We ran DFT-LDA on TlAuI2 (C2/m) (+0.5% uniaxial deformation along [001]) and found that its calculated lowest direct bandgap is 1.998 eV.
We ran mBJ on magnesium boron nitride (Mg3BN3) (P4/mmm) and found that its calculated lowest direct bandgap is 1.372 eV.
We ran HSE06 hybrid DFT on SrCuTeF (P4/nmm) and found that its calculated lowest direct bandgap is 2.570 eV.
When beta-HfMo2O8 (C2/c) (+1.5% uniaxial strain along [100]) is calculated with HSE06 hybrid DFT, the calculated lowest direct bandgap is 4.555 eV, the strain-induced change in total energy is 0.846 meV per atom and the σ (uniaxial, tension positive) is 1.423 GPa.
When ZnPb3S3Se (R3m) is calculated with TASK, the calculated lowest direct bandgap is 1.538 eV.
When BFCl2 (Cmcm) (at 3 GPa) is calculated with DFT-LDA, the calculated lowest direct bandgap is 4.788 eV.
When In2GaP3 (I-4m2) is calculated with HSE06 hybrid DFT, the calculated lowest direct bandgap is 1.629 eV.
We ran HSE06 hybrid DFT on Ag2SbAlS4 (I-4) and found that its calculated lowest direct bandgap is 2.067 eV, its harmonic mean of the directional hole effective masses is 0.766 mₑ, its elastic constant C11 is 62.46 GPa, its elastic constant C12 is 49.48 GPa, its elastic constant C13 is 49.73 GPa and its elastic constant C33 is 68.72 GPa.
We ran ωB97X on BaCa2Bi2 (P-3m1) and found that its calculated lowest direct bandgap is 5.334 eV.
We ran r2SCAN meta-GGA on ordered MgSe0.5Te0.5 (P4/mmm) and found that its calculated lowest direct bandgap is 1.508 eV.
When AgPSnS4 (Imma) is calculated with r2SCAN meta-GGA, the calculated lowest direct bandgap is 0.841 eV.
We ran HSE06 hybrid DFT on Li4CuNBrCl (Imm2) (-0.5% biaxial strain in the (010) plane) and found that its calculated lowest direct bandgap is 2.383 eV.
When lithium telluride (Li2Te) (P4/nmm) is calculated with mTASK, the calculated lowest direct bandgap is 4.449 eV.
When InAl2N3 (I-4m2) is calculated with HSE06 hybrid DFT, the calculated lowest direct bandgap is 2.971 eV.
We ran GGA-PBEsol on NaIn3Sb2Te2 (P-4m2) (remark: doubtful: the gap is so narrow that the bands may be crossed or inverted) and found that its calculated lowest direct bandgap is 0.089 eV.
When ordered AlP0.75Sb0.25 (R3m) (-1.2% uniaxial deformation along [0001]) is calculated with HSE06 hybrid DFT, the calculated lowest direct bandgap is 1.368 eV.